compound & symmetry & system & functional & calculated energy band gap [eV] \\
\hline
CsIO6Pd & P312, No. 149 & (11-20) facet, d_slab = 7.7 Å & HSE06 & 1.93 \\